Simulation summary

According to DFT (r2SCAN), one helium atom introduced into the amorphous Ta36Si14N50 structure (in one cell, at the most stable site, with nearby atoms N 2.48, N 2.52, N 2.54, N 2.55, N 2.57, N 2.59, Si 2.66, Ta 2.68, Ta 2.77, N 2.80, Ta 2.93, Ta 3.16, Ta 3.18, Ta 3.22 Å away) (remark: a learned potential made the glass) has a lowest of the three He vibrational frequencies with host atoms fixed of 307 1/cm, a second-highest of the three vibrational frequencies of He in the frozen host of 393 1/cm and a vibrational frequency ν_max of He (highest of 3 modes, fixed host) of 431 1/cm.